DFT results

| Crystal | Space group | Case | Functional | Remark | Result |
|---|---|---|---|---|---|
| 2H-YCuO2 | P6_3/mmc | under biaxial strain of +1% in the (0001) plane | AM05 | - | energy relative to the unstrained structure 1.811 meV atom⁻¹; avg. in-plane stress (+ = tension) 1.893 GPa |
| cubic HgTe | F-43m | under biaxial strain of -4.5% in the (001) plane | DFT-LDA | - | energy relative to the unstrained structure 19.21 meV atom⁻¹; avg. in-plane stress (+ = tension) -2.087 GPa |
| Mn3Ga2Al | Cmmm | +3% shear strain between [010] and [001] | HSE06 hybrid DFT | doubtful | energy relative to the unstrained structure 1.922 meV atom⁻¹; shear stress τ 1.194 GPa |
| B1 InSe | - | under biaxial strain of +1.5% in the (001) plane | optB88-vdW | doubtful: the k-mesh, or the interpolation on it, may be too coarse | energy relative to the unstrained structure 3.175 meV atom⁻¹; avg. in-plane stress (+ = tension) 0.870 GPa |
| Sn3Ge4C | P3m1 | ε = +2% along [0001], all other strain components zero | DFT (PBEsol) | - | energy relative to the unstrained structure 4.382 meV atom⁻¹; σ (uniaxial, tension positive) 2.780 GPa |
| KNaTeBr6 | P312 | ε = +1% along [11-20], all other strain components zero | DFT (PBEsol) | - | energy relative to the unstrained structure 0.188 meV atom⁻¹; σ (uniaxial, tension positive) 0.167 GPa |
| Ir | - | -0.75% strain applied along the [111] axis | PET-OMAD-S (machine-learned potential) | - | energy relative to the unstrained structure 1.813 meV atom⁻¹; σ (uniaxial, tension positive) -5.510 GPa |
| CsKAg2ZrS4 | P2 | +2.4% biaxial strain in (010), no Poisson relaxation | PET-OMat-S (machine-learned potential) | - | energy relative to the unstrained structure 4.718 meV atom⁻¹; avg. in-plane stress (+ = tension) 1.039 GPa |
| Ti3Si4C7 | R3m | under biaxial strain of -2% in the (10-10) plane | DFT (PBEsol) | - | energy relative to the unstrained structure 12.22 meV atom⁻¹; avg. in-plane stress (+ = tension) -8.777 GPa |
| HgSc2Se2Te2 | C2 | -1.5% biaxial strain in the (001) plane | N12 | - | energy relative to the unstrained structure 1.867 meV atom⁻¹; avg. in-plane stress (+ = tension) -0.537 GPa |
| Pb2Sn2Se2TeS | Cm | -0.8% strain applied along the [010] axis | DFT (PBEsol) | - | energy relative to the unstrained structure 0.317 meV atom⁻¹; σ (uniaxial, tension positive) -0.456 GPa |
| CaIn2O4 | Fd-3m | -3.6% biaxial strain in (001), no Poisson relaxation | r2SCAN meta-GGA | - | energy relative to the unstrained structure 35.65 meV atom⁻¹; avg. in-plane stress (+ = tension) -11.91 GPa |
| BeCdO2 | I-42d | +2% strain applied along the [100] axis | DFT (PBEsol) | - | energy relative to the unstrained structure 1.716 meV atom⁻¹; σ (uniaxial, tension positive) 2.738 GPa |
| Nb9Fe2Ru | C2/m | under biaxial strain of +2% in the (001) plane | SevenNet-0 (machine-learned potential) | - | energy relative to the unstrained structure 4.964 meV atom⁻¹; avg. in-plane stress (+ = tension) 2.433 GPa |
| Cd2Ge2AsP3 | C2 | ε = +2% along [100], all other strain components zero | vdW-DF-cx | - | energy relative to the unstrained structure 3.129 meV atom⁻¹; σ (uniaxial, tension positive) 2.083 GPa |
| scheelite-type LuVO4 | I4_1/a | [100], [001] shear strain component = +3% | PET-OMat-S (machine-learned potential) | - | energy relative to the unstrained structure 1.698 meV atom⁻¹; shear stress τ 1.578 GPa |
| SrBi2O4 | C2/m | -1% strain applied along the [001] axis | r2SCAN+rVV10 | - | energy relative to the unstrained structure 0.164 meV atom⁻¹; σ (uniaxial, tension positive) -0.306 GPa |
| KTlCu4Nb2S8 | Pm | under biaxial strain of +2% in the (100) plane | MACE-MPA-0 (machine-learned potential) | - | energy relative to the unstrained structure 2.385 meV atom⁻¹; avg. in-plane stress (+ = tension) 0.703 GPa |
| MgAgAs-type TiPtGe | - | under biaxial strain of -1.6% in the (001) plane | AM05 | - | energy relative to the unstrained structure 5.050 meV atom⁻¹; avg. in-plane stress (+ = tension) -3.081 GPa |
| CdZn2SSe2 | Cm | +1% strain applied along the [100] axis | Stillinger-Weber (force field) | - | energy relative to the unstrained structure 0.690 meV atom⁻¹; σ (uniaxial, tension positive) 0.961 GPa |
| GeSi7 | Cm | -2.4% biaxial strain in (001), no Poisson relaxation | PET-OMAD-S (machine-learned potential) | - | energy relative to the unstrained structure 15.35 meV atom⁻¹; avg. in-plane stress (+ = tension) -5.323 GPa |
| InGaAsP | P-4m2 | +1.5% uniaxial strain along [001], other dimensions held | r2SCAN meta-GGA | - | energy relative to the unstrained structure 1.834 meV atom⁻¹; σ (uniaxial, tension positive) 1.609 GPa |
| CaC2N2Se2 | C2/c | +2.4% strain applied along the [010] axis | optPBE-vdW | - | energy relative to the unstrained structure 1.030 meV atom⁻¹; σ (uniaxial, tension positive) 0.744 GPa |
| spinel CdAl2O4 | Fd-3m | +3% shear strain between [110] and [001] | MACE-MPA-0 (machine-learned potential) | - | energy relative to the unstrained structure 3.230 meV atom⁻¹; shear stress τ 3.196 GPa |
| KBe2BO3F2 | R32 | under biaxial strain of -1.5% in the (10-10) plane | rMS-RPBEl | - | energy relative to the unstrained structure 2.678 meV atom⁻¹; avg. in-plane stress (+ = tension) -1.844 GPa |
| 15R-SiC | R3m | +1.6% biaxial strain in the (11-20) plane, other dimensions held | Tersoff (force field) | - | energy relative to the unstrained structure 9.283 meV atom⁻¹; avg. in-plane stress (+ = tension) 8.903 GPa |
| AgCu5 | P4/mmm | -0.75% strain applied along the [110] axis | r2SCAN meta-GGA | doubtful: the k-mesh, or the interpolation on it, may be too coarse | energy relative to the unstrained structure 0.285 meV atom⁻¹; σ (uniaxial, tension positive) -0.723 GPa |
| hexagonal Gd2O3 | P-3m1 | +3.38% shear strain between [1-100] and [0001] | rigid-ion Morse (force field) | - | energy relative to the unstrained structure 3.101 meV atom⁻¹; shear stress τ 1.981 GPa |
| SrIn2O4 | Pnma | under biaxial strain of -1.6% in the (001) plane | DFT (PBEsol) | - | energy relative to the unstrained structure 5.343 meV atom⁻¹; avg. in-plane stress (+ = tension) -4.137 GPa |
| WMo2Cr | F-43m | -2.25% biaxial strain in (001), no Poisson relaxation | LAK | - | energy relative to the unstrained structure 32.92 meV atom⁻¹; avg. in-plane stress (+ = tension) -16.13 GPa |
| KNbO3 | Amm2 | +0.8% biaxial strain in the (010) plane | MS-B86bl | - | energy relative to the unstrained structure 1.219 meV atom⁻¹; avg. in-plane stress (+ = tension) 2.091 GPa |
| Ca6Se3O2 | C2/m | under biaxial strain of +1% in the (001) plane | vdW-DF2 | - | energy relative to the unstrained structure 1.089 meV atom⁻¹; avg. in-plane stress (+ = tension) 0.465 GPa |